Simulation summary

compound  symmetry  theory  remark  result
Bi2LuAlO6  P4/mmm  PBE  doubtful: it includes the strain energy of another functional's geometry  E_form -1.76 eV per atom
Y2FeAlO6  P4/mmm  PET-OMat-S (machine-learned potential)  -  lowest ω_opt(Γ) (< 0 if imaginary) -135.2 cm⁻¹
FeB-type YNi  -  PBEsol  -  distance from Ni to its farthest first-shell neighbor 2.480 Å
TaNbO5  I4mm  PET-OMAD-S (machine-learned potential)  -  V/N 18.8 A^3/atom